Q: What does transition-state theory on ωB97M-V//r²SCAN+rVV10 give for the reaction O-H* + SiH(NMe2)3 → O-SiH(NMe2)2* + HNMe2 (SiH(NMe2)3 = tris(dimethylamino)silane) on amorphous SiO2 with 4.1 OH/nm² (1.45 nm² cell, gas at 10 Pa) (remark: r2SCAN+rVV10 missed its lab check on sticking probabilities; one patch of a glass that a learned potential made; the slab has a lower form)?
A: The base-10 logarithm of the per-site net rate in s⁻¹ at 150 °C, assuming no competing reactions is 2.8, the base-10 logarithm of the per-site net rate in s⁻¹ at 250 °C, assuming no competing reactions is 1.7, the base-10 logarithm of the per-site net rate in s⁻¹ at 350 °C, assuming no competing reactions is 0.8 and the base-10 logarithm of the per-site net rate in s⁻¹ at 450 °C, assuming no competing reactions is 0.3.

Task: estimate the transition-state theory on optB88-vdW//r²SCAN+rVV10 result for the reaction N-H* + MoCl5 → N-MoCl4* + HCl at a full inhibitor layer of benzotriazole (bound by benzotriazole + NH2* → C6H4N3* + NH3; 3.4 per nm²), less one molecule per cell, on amorphous Si3N4 with 4.3 NH2 and 4.3 NH per 100 Å² of surface (1.16 nm² cell, gas at 10 Pa) (remark: not checked against measurements; from a constrained structure, not a true saddle; its edge-sharing tetrahedra may be unusually reactive; one patch of a glass that a learned potential made; the products lie above the transition state; the slab has a lower form; with estimated vibrations).
Answer: base-10 logarithm of the per-site net rate in s⁻¹ at 250 °C, assuming no competing reactions 4.1, base-10 logarithm of the per-site net rate in s⁻¹ at 400 °C, assuming no competing reactions 3.9 and base-10 logarithm of the per-site net rate in s⁻¹ at 550 °C, assuming no competing reactions 3.3

Q: What does transition-state theory on r²SCAN+rVV10 give for the reaction Mo(NMe2)4 → C8H23MoN4* + H* (by C-H scission; Mo(NMe2)4 = tetrakis(dimethylamido)molybdenum) at a full inhibitor layer of acetic acid (bound by AcOH → C2H3O* + O* + ½ H2; 3.9 per nm²) on bare Mo(110) slab (1.54 nm² cell, gas at 10 Pa) (remark: not checked against measurements; a product has no bond to the surface, and might desorb; an unconfirmed saddle; assumes that the H is carried off; the adsorbed precursor is ionized, so this holds only at about one per cell; with estimated vibrations)?
A: The base-10 logarithm of the per-site net rate in s⁻¹ at 150 °C, assuming no competing reactions is -5.5, the base-10 logarithm of the per-site net rate in s⁻¹ at 250 °C, assuming no competing reactions is -5.5 and the base-10 logarithm of the per-site net rate in s⁻¹ at 350 °C, assuming no competing reactions is -5.4.

Task: estimate the transition-state theory on rev-vdW-DF2//r²SCAN+rVV10 result for the reaction Mo(MeCp)(CO)2(NO) → Mo(MeCp)(CO)(NO)* + CO* (Mo(MeCp)(CO)2(NO) = dicarbonyl(methylcyclopentadienyl)(nitrosyl)molybdenum) at a full inhibitor layer of acetic acid (bound by AcOH → C2H3O2* + ½ H2; 7.4 per nm²), less one molecule per cell, on bare W(110) (1.48 nm² cell, gas at 10 Pa) (remark: not checked against measurements; from a constrained structure, not a true saddle; other bonds change too; the inhibitors move aside, over an unknown barrier; the top may be a constrained point on the way into the layer; with estimated vibrations).
Answer: base-10 logarithm of the per-site net rate in s⁻¹ at 150 °C, assuming no competing reactions -35.1, base-10 logarithm of the per-site net rate in s⁻¹ at 250 °C, assuming no competing reactions -29.4 and base-10 logarithm of the per-site net rate in s⁻¹ at 350 °C, assuming no competing reactions -25.5